DFT results

A surface Ti atom (bonded to 5 N, and to Cl of the adsorbate; 0.1 Å above the adsorbate-free surface's top heavy atom; one of 2 alike) beside the adsorbed product of the step MoO2Cl* → MoO2* + Cl* (earlier: MoO2Cl2 dissociates at its bond to Cl) on clean TiN(100) (adsorbed at an areal density of 0.86/nm²) was studied in r2SCAN on r2SCAN+rVV10 geometries (remark: the product may have lower forms), where its atoms-in-molecules (AIM) charge on Ti in the ground state equals 1.94 e and its Bader charge of Ti with the core hole (hole charge included) equals 1.57 e. A surface Ti atom (bonded to 7 Si, and to N of the adsorbate; 0.2 Å above the adsorbate-free surface's top heavy atom) beside intact adsorbed SiMe3(NMe2) on clean (001)-oriented C54 TiSi2 surface (adsorbed at an areal density of 0.64/nm²) was studied in r2SCAN on r2SCAN+rVV10 geometries (remark: the thin slab distorts; the surface is metastable, as it has a lower form; a bond of the surface opens), where its atoms-in-molecules (AIM) charge on Ti in the ground state equals 1.33 e and its Bader charge of Ti with the core hole (hole charge included) equals 0.93 e. A Ti atom (bonded to 5 N at 2.05 to 2.15 Å and 1 O at 2.16 Å; bonded to the added O; in the electrode's outer plane) at interstitial O (2.1 Å into the monoclinic HfO2(010) from the electrode's outer plane) in a stack of MIM structure with a monoclinic HfO2(010) dielectric and TiN(001) electrodes was studied in r²SCAN (remark: one small model of the interface; the stack has a lower, rebuilt form; includes a wider rearrangement of the stack; atoms move off their sites), where its titanium net charge from Bader partitioning of the ground-state density equals 1.88 e. A surface Ti atom (bonded to 5 O; 0.9 Å below the surface's top heavy atom; one of 6 alike) of clean anatase-TiO2(101) slab was studied in r2SCAN on r2SCAN+rVV10 geometries, where its atoms-in-molecules (AIM) charge on Ti in the ground state equals 2.26 e and its Bader charge of Ti with the core hole (hole charge included) equals 2.06 e.